* Mg4SiGe in R-3m: DFT (PBE) lattice parameter a 4.517 Å, length of lattice vector c 22.10 Å, density ρ 2.524 g/cm^3, mean NN distance 2.759 Å, shortest interatomic contact 2.753 Å
* ZnH2O2, free-standing 2D crystal: DFT (PBE) lattice parameter a 3.237 Å, thickness d from the bottommost to the topmost atom 4.005 Å
* Sb2STe2 in C2/m: DFT (PBE) lattice parameter a 21.46 Å, cell parameter along the b axis 4.199 Å, length of lattice vector c 7.226 Å, density ρ 5.435 g/cm^3, mean NN distance 2.838 Å, conventional-cell β 95.17 degrees
* Na2Mn2PAs in P4mm: DFT (PBEsol) lattice parameter a 3.756 Å, length of lattice vector c 7.162 Å
* Ge2SSe in P2_1/m: rVV10 lattice parameter a 4.488 Å, cell parameter along the b axis 3.834 Å, length of lattice vector c 10.99 Å, density ρ 4.502 g/cm^3, mean NN distance 2.520 Å, conventional-cell β 90.78 degrees
* Ge7Si5 in Cm, substitutional P impurity at the Si site (PSi) (site 1 of 5), 10% P-doped: DFT (PBE) lattice parameter a 17.17 Å, cell parameter along the b axis 4.023 Å, length of lattice vector c 7.993 Å, average distance from the impurity site to the 4 nearest atoms 2.414 Å, change in average atomic volume -0.053 %
* In3GaS4 in P3m1, Cd substituting for In (site 1 of 3), 1 in 12: PBE+D3(BJ) lattice parameter a 3.822 Å, length of lattice vector c 15.79 Å, average distance from the impurity site to the 4 nearest atoms 2.581 Å, change in average atomic volume -1.030 %
* HfW3Al2C2 in P3m1, substitutional Hg impurity at the Al site (HgAl) (next to 6 Al and 6 W), 1/8 substitution: DFT (LDA) lattice parameter a 3.044 Å, length of lattice vector c 13.65 Å, average distance from the impurity site to the 12 nearest atoms 2.937 Å, change in average atomic volume 1.253 %
* Ti3Ta5C4 in P3m1, substitutional Zr impurity at the Ti site (ZrTi) (site 3 of 3), 11.1% Zr-doped: DFT (PBEsol) lattice parameter a 3.055 Å, length of lattice vector c 19.68 Å, average distance from the impurity site to the 6 nearest atoms 2.248 Å, change in average atomic volume 1.277 %
* Nb6InSn in Pm-3: DFT (PBE) lattice parameter a 5.318 Å
* Sr2AlTaO6 in C2/m, Mg substituting for Al, 1 in 4: DFT (PBEsol) lattice parameter a 9.587 Å, cell parameter along the b axis 5.533 Å, length of lattice vector c 5.536 Å, average distance from the impurity site to the 6 nearest atoms 2.000 Å, change in average atomic volume 1.881 %
* PdNi in C2/m, substitutional Ag impurity at the Ni site (AgNi), 12.5% Ag-doped: DFT (PBEsol) lattice parameter a 8.802 Å, cell parameter along the b axis 2.684 Å, length of lattice vector c 4.507 Å, average distance from the impurity site to the 12 nearest atoms 2.661 Å, change in average atomic volume 3.083 %